formula & symmetry & system & functional & result \\
\hline
Tl$_{2}$Ga$_{2}$SSe$_{3}$ & R3m & - & r2SCAN0+SOC & theoretical band gap 1.39 eV \\
SnGe$_{4}$C$_{7}$ & P3m1 & - & GFN1-xTB (tight binding) & density of states within about 0.4 eV of the Fermi level 0.161 states/eV per atom \\
TiMoRuPt & Pmmm & - & PET-MAD-S 1.6 (machine-learned potential) & shear modulus (Hill average) 88.30 GPa; Young's modulus (Hill average) 235.1 GPa; Poisson's ratio (Hill average) 0.331; longitudinal speed of sound in a polycrystal 5.343 km/s; transverse speed of sound in a polycrystal 2.683 km/s; elastic Debye temperature 364.2 K \\
GaSF & R3m & external pressure of 4 GPa & HSE06+D3 & change in volume -9.376 % \\